Calculated properties

Q: What does harmonic transition-state theory on r²SCAN+rVV10//rev-vdW-DF2 give for Al(C2H5)I* dissociation to Al(C2H5)* + I* on the (110) face of the γ phase of TiAl, Al-terminated (remark: the same calculation in rev-vdW-DF2 missed its lab check on barriers; the slab's lower magnetic state isn't used)?
A: The log10 of the rate constant of the forward reaction in s⁻¹ at 200 °C is 11.8, the log10 of the rate constant of the forward reaction in s⁻¹ at 300 °C is 11.9, the log10 of the rate constant of the forward reaction in s⁻¹ at 400 °C is 12.0 and the log10 of the reverse reaction rate per site in s⁻¹ at unit coverages and 300 °C is 11.9.

Task: estimate the transition-state theory on rev-vdW-DF2//r²SCAN+rVV10 result for tricarbonyl(trimethylenemethane)ruthenium adsorbed on a full inhibitor layer of 3-hexyne (bound by hexyne → C6H9* + H*; 2.6 per nm²) on bare TiSi2 (C54) (001) (1.57 nm² periodic slab, gas held at 10 Pa) (remark: not checked against measurements; the slab has a lower form; with estimated vibrations).
Answer: log10 θ_eq of the intact molecule at 250 °C, neglecting reactions -10.3

Q: What does r²SCAN + SOC + Boltzmann transport with a constant mean free path give for AlB2-type LuB2 (geometry optimized at the r²SCAN level) (remark: the same calculation in r2SCAN missed its lab check)?
A: The apparent Hall density at T = 295 K based on the magnitude of the average R_H is 81.6 ×10²² cm⁻³ and the Hall-effect mobility at 295 K per nm of carrier mean free path is 0.0702 cm² V⁻¹ s⁻¹.

Task: estimate the rev-vdW-DF2 result for the band of the bend of CH bonded to two C (mixed with the skeletal bend at CH bonded to two C; skeletal bend at C bonded to two C and N; the 9th highest in wavenumber of 9 such; one mode per cell) at the reacting site after the step OH* + aniline → NHPh* + H2O on hydroxylated monoclinic HfO2(-111), with 2.3 terminal OH and 2.3 bridging OH per nm² (1.3 nm² cell) (remark: such values missed their lab check in r2SCAN+rVV10; the product may have lower forms).
Answer: vibrational frequency in the harmonic approximation 705 cm⁻¹

Task: estimate the harmonic transition-state theory on RPBE//rev-vdW-DF2 result for CH* → C* + H* on O-precovered Mo(110) (10.7 O atoms/nm²) (cell cross-section 1.12 nm^2) (remark: the layer has a lower arrangement that the search missed; the layer rearranges into a higher form than its reference, and a lower one may exist).
Answer: log10 of the rate constant of the forward reaction in s⁻¹ at 200 °C 1.3, log10 of the rate constant of the forward reaction in s⁻¹ at 300 °C 3.4 and log10 of the rate constant of the forward reaction in s⁻¹ at 400 °C 4.8

Q: What does scalar-relativistic LDA give for the B–Cl pair (neutral atoms, isolated) (energies in the center-of-mass system, collision at zero impact parameter, lowest state found) (remark: not checked against measurements)?
A: The closest-approach distance at 1000 eV is 0.2886 Å and the closest-approach distance at 3000 eV is 0.1615 Å.

Q: What does PBEsol on r²SCAN+rVV10 geometries give for silicon substituted on the hafnium site at the 180° domain wall on (010) in ferroelectric Pca2_1 Hf0.5Zr0.5O2 (X_2^- mode changes sign across the DW, polar layers unshifted (locally Pbca), [001] layered cation ordering, q = 0, site (0, 0, 0) in the nonpolar reference cell, 1 defect/53 Å² of DW) (remark: not checked against measurements)?
A: The trapping energy of the defect at the domain wall, positive if attractive is 0.012 eV and the absolute energy difference between the two domains is 0.001 eV.

Q: What does HSE06 ΔSCF give for an O atom (bonded to 2 Si at 1.62 Å with an angle of 125°; 7.5 Å into the amorphous SiO2 from the interface) in a stack of SiO2-covered Si(001) (model #4) (remark: atoms' shifts narrowly missed their lab check; one small model of the interface)?
A: The ΔE_B(O 1s) referenced to the average line position inside the a-SiO2 layer is 0.01 eV.

Q: What does RPBE-D3//r²SCAN+rVV10 give for MoF6 on the fluorinated β-Ga2O3(010) surface carrying 2.9 terminal and 8.7 bridging F atoms per nm² (intact molecule, surface coverage 0.73 nm^-2) (remark: not checked against measurements; the surface is metastable, as it has a lower form)?
A: The adsorption energy, defined as E(adsorbate/surface) − E(surface) − E(free adsorbate) is -0.14 eV.

Task: estimate the LAK on r²SCAN geometries result for a Ga atom (bonded to 4 O; 2.41 Å from the defect) at interstitial H (charge -1; as H on metal; nearest metals Ga at 1.6 Å, Ga at 2.4 Å, Zn at 2.4 Å, Zn at 2.9 Å and In at 3.2 Å) in amorphous In-Ga-Zn-O (In:Ga:Zn = 5:1:6) (remark: such values missed their lab check; a learned potential made the glass; usually not the lowest form at this charge).
Answer: ⁷¹Ga quadrupole coupling C_Q (eQV_zz/h) -18.0 MHz

Q: What does HSE06 give for a stack of pseudomorphic Ge on Si0.25Ge0.75(001) (interface #1) (remark: this method missed its lab check)?
A: The valence band offset (VBM of Ge less that of Si0.25Ge0.75) is 0.23 eV.

Task: estimate the rev-vdW-DF2 result for HCN on CH-precovered Ru(0001) (9.8 CH/nm²) (cell cross-section 1.02 nm^2).
Answer: net adsorbate charge (Bader partitioning of the electron density) -0.65 e, work function change upon adsorption, ΔΦ -0.05 eV and largest harmonic frequency of the adsorbed species 2937 cm⁻¹

Q: What does rev-vdW-DF2//r²SCAN+rVV10 give for the reaction O-Si(nPr)Cl2* + H → O-SiCl2* + C3H8 (ligand's removal by a hydrogen atom; following O-H* + Si(nPr)Cl3 → O-Si(nPr)Cl2* + HCl; the grafted Si is bonded to one O of the surface) on α-cristobalite SiO2(101) surface with a single-silanol density of 4.9 nm⁻² (periodic surface cell, 1.63 nm²) (remark: not checked against measurements)?
A: The activation energy with respect to the adsorbed reactant is 0.85 eV, the energy of the transition state above the separated reactants is 0.83 eV, the reverse barrier relative to an intermediate state is 1.69 eV and the energetic span δE, max(E_j − E_i) with state j after state i, desorption included is 0.85 eV.

Task: estimate the B2GP-PLYP-D3(BJ)//ωB97X-D3(BJ) result for the gas-phase dissociative electron attachment e⁻ + AlMe2(tBu) → AlMe2 + tBu⁻ (remark: not checked against measurements).
Answer: thermodynamic threshold energy at 0 K 3.05 eV

Q: What does HSE06 on r²SCAN+rVV10 geometries give for a t-Hf0.5Zr0.5O2 (112) slab in vacuum (P42/nmc, 8 cation layers) (orientation given for a 3.6 Å × 3.6 Å × 5.2 Å cell, alternating hafnium and zirconium planes, biaxial strain ε = +3%, bare surfaces) (remark: not checked against measurements; it may have no barrier to the lower form; only metastable; the k-mesh can miss a band edge)?
A: The ionization energy averaged over both surfaces is 7.08 eV, the average electron affinity (EA) of the top and bottom surfaces is 1.85 eV and the computed bandgap (counting any surface states) is 5.23 eV.

Q: What does r²SCAN+rVV10//rev-vdW-DF2 give for CH3F adsorbed on Al/Co-terminated CoAl(110) (remark: the same calculation in rev-vdW-DF2 missed its lab check; the slab's lower magnetic state isn't used)?
A: The energy of adsorption (negative = exothermic) is -0.24 eV and the ΔE_f (vs. CH4(g), HF(g), H2(g)) is 0.96 eV.

Task: estimate the ωB97M-V//ωB97X-D3(BJ) result for anion dissociation (AsOI⁻ → AsI⁻ + O, gas phase) (remark: not checked against measurements).
Answer: D(0 K) 5.38 eV

Task: estimate the transition-state theory on RPBE with r²SCAN+rVV10's prefactor result for one adsorbed Cu atom at a step along the close-packed direction of Cu(100) with an alternating Cu–Ni edge (remark: the same calculation in r2SCAN+rVV10 missed its lab check on barriers; the added element's arrangement is assumed).
Answer: downhill hop rate across the step edge, per path, 25 °C 160 s⁻¹, downhill hop rate across the step edge, per path, 100 °C 19000 s⁻¹, downhill hop rate across the step edge, per path, 250 °C 4.6e+06 s⁻¹ and downhill hop rate across the step edge, per path, 400 °C 9.7e+07 s⁻¹

Q: What does HSE06-D3(BJ)//r²SCAN+rVV10 give for the reaction O-H* + HfCl4 → O-HfCl3* + HCl (first ligand exchange) on amorphous Al2O3 with 7.2 OH/nm² (periodic surface cell, 1.11 nm²) (remark: not checked against measurements; one patch of a glass that a learned potential made; other bonds change too)?
A: The energy of adsorption before reaction, with negative values for bound states is -2.72 eV, the energy of reaction between isolated reactants and isolated products is -1.62 eV, the E(adsorbed products) − E(separated reactants), before desorption is -1.91 eV and the energy cost of desorbing the gaseous product from the surface is 0.29 eV.

Task: estimate the RPBE on rescaled r²SCAN geometries result for B trapped at a vacancy of C in TaC in Fm-3m (B next to 6 Ta, including the vacancy's formation, B taken from B2H6 with release of H2, removed C referred to the pure element) (remark: not checked against measurements).
Answer: solution energy E_sol excluding zero-point energy 0.08 eV and impurity solution energy after r2SCAN zero-point correction -0.22 eV

Q: What does LAK on r²SCAN geometries give for a Zn atom (neighbours O at 1.93, 2.04, 2.12 and 2.15 Å; H at 1.77 Å; nearest metal Zn at 2.66 Å; 1.77 Å from the defect) at interstitial H (charge -1; as H on metal; nearest metals Zn at 1.8 Å, Zn at 1.9 Å, In at 2.1 Å, Zn at 2.9 Å and Zn at 3.0 Å) in a-In-Zn-O (cation ratio In:Zn = 1:3) (remark: such values missed their lab check; a learned potential made the glass; usually not the lowest form at this charge; the sign means little, as η is near 1)?
A: The ⁶⁷Zn quadrupole coupling C_Q (eQV_zz/h) is 7.7 MHz and the η_Q is 0.84.

Task: estimate the r2SCAN result for an In atom (bonded to 5 O; 3.18 Å from the defect) at an O vacancy holding one H (charge -1; as H on metal; the missing O was bonded to 2 In and 1 Ga; nearest metals Ga at 1.7 Å, In at 1.8 Å, In at 2.2 Å, Ga at 3.3 Å and Zn at 3.5 Å) in amorphous InGaZnO4 quenched at 3 K/ps (remark: not checked against measurements; a learned potential made the glass; it may ionize in a larger cell; metals trap two of the electrons, and in HSE06 such forms are almost never as stable as charge +1; without the cell's charged background, about 0.2 eV higher per unit of positive charge; with the core hole its sign may differ).
Answer: initial-state contribution to the In 1s binding energy shift from the average over In atoms in the defect-free film -0.32 eV and initial-state In 1s core-level shift (CLS) from the same atom's binding energy in the pristine structure -0.07 eV

Task: estimate the a collision-limit estimate on CCSD(T)//PBE0-D3(BJ) result for the gas-phase reaction RhCp(CO)(CNMe) → RhCp(CNMe) + CO (CNMe: methyl isocyanide) (remark: not checked against measurements; a ground state's spin is unsure).
Answer: log₁₀ of the upper-bound high-pressure-limit rate coefficient in s⁻¹ at 200 °C -8.5, log₁₀ of the upper-bound high-pressure-limit rate coefficient in s⁻¹ at 300 °C -3.8 and log₁₀ of the upper-bound high-pressure-limit rate coefficient in s⁻¹ at 400 °C -0.5

Q: What does PBEsol give for HfO2 with the monoclinic P21/c structure and dual cation substitution by La (6.25%) and Nb (6.25%) (coherent with the (001) plane of the polar phase at -2% biaxial strain, in its own most stable orientation, one SQS supercell (Hf28La2Nb2O64)) (remark: not checked against measurements)?
A: The smallest of the three pseudocubic lattice parameters is 4.955 Å, the intermediate pseudocubic lattice constant is 5.147 Å and the max(a_pc, b_pc, c_pc) is 5.392 Å.

Task: estimate the transition-state theory on rev-vdW-DF2//r²SCAN+rVV10 (no better than guessing on published processes) result for the initial uptake of tetrakis(dimethylamido)hafnium after the inhibitor butanethiol (100 Pa; a full layer wherever it stays) on pristine Pt(111) compared to a-HfO2 with a surface OH density of 6.7 per nm² (p_precursor = 10 Pa) (remark: this method missed its lab check on sticking probabilities; first steps on ideal surfaces, not a film's selectivity; one patch of a glass that a learned potential made; the limits are for a further step that takes 1 s or no time; this approach missed its lab check on selectivity; uptake on HfO2 may be too low; uptake on Pt(111) is rough).
Answer: lower bound on the uptake rate on Pt(111) relative to that on HfO2 at 150 °C, as log10 -35.0, lower bound on the uptake rate on Pt(111) relative to that on HfO2 at 250 °C, as log10 -30.0, upper limit of log10 of the uptake rate on Pt(111) over that on HfO2 at 150 °C -25.7 and upper limit of log10 of the uptake rate on Pt(111) over that on HfO2 at 250 °C -20.6

Task: estimate the ωB97M-V without VV10//ωB97X-D3(BJ) result for gaseous SnOCl2 (name: dichlorooxotin) (remark: not checked against measurements).
Answer: mean electronic polarisability at zero frequency 10.3 Å³

Q: What does PBEsol give for the La_Si substitution in the TiN(001)/amorphous SiO2/TiN(001) sandwich containing 1.7 extra O per nm² (2.9 Å from the terminating plane of the electrode at interface 1, local bonding 1 N + 3 O, density per area 8.6×10¹³ cm⁻²) (remark: one site in one model; the defect moves or rebonds away from this site)?
A: The number of electrons transferred from the defect to the electrode (Bader) is -0.68 and the QTAIM atomic charge of La is 2.06 e.

Q: What does ωB97M-V//r²SCAN+rVV10 give for EtSH adsorbed on β-Si3N4(0001) with 6.0 F and 6.0 NH per nm² (coverage 0.67 per nm², intact) (remark: not checked against measurements)?
A: The adsorption energy, defined as E(adsorbate/surface) − E(surface) − E(free adsorbate) is -0.48 eV.

Task: estimate the PBEsol + Boltzmann transport result for MgCu4In in F-43m (remark: the same calculation in r2SCAN missed its lab check).
Answer: carrier mean free path of the electrons at 295 K, as the ρλ product over the electron-phonon resistivity 10.0 nm and current-weighted electron MFP at 295 K 11.3 nm

Task: estimate the HSE06 result for ruthenium at a substitutional site in diamond (C) (total spin moment of 1 μB in the +1 charge state and 0 μB in the 0 charge state) (remark: such barriers missed their lab check, and real ones can be far lower).
Answer: classical hole trapping barrier from configuration-coordinate potential energy curves, defect charge 0 before capture 0.01 eV and Marcus-theory energy barrier to hole capture, initial charge 0 0.01 eV

Task: estimate the LDA result for a (111) rs-MgO/rs-CaO SL (layers 1 and 1 cation planes thick, unstressed R-3m cell, pseudo-cubic axes ordered a ≤ b ≤ c) (remark: not checked against measurements).
Answer: a-axis lattice constant 4.446 Å, cell parameter along the b axis 4.446 Å, lattice parameter c 4.446 Å, V/f.u. 21.97 Å³ and largest deviation of α, β or γ from 90° 0.1 deg

Task: estimate the r²SCAN-D4//PBE0-D3(BJ) result for the gas-phase reaction AlMe2Cl + NH3 → AlMe2(NH2) + HCl (remark: not checked against measurements).
Answer: enthalpy of reaction at 298 K 73.4 kJ mol⁻¹